DFT results

Al solute atom at the [1-10]-axis Σ11 symmetric tilt CSL boundary on the (113) plane of fcc Ir (areal solute density 1/0.86 nm⁻²) was studied in DFT (r2SCAN) (remark: not checked against measurements), where its E(solute at its most stable site on either fracture surface) − E(solute on a substitutional site in bulk Ir) equals -0.68 eV.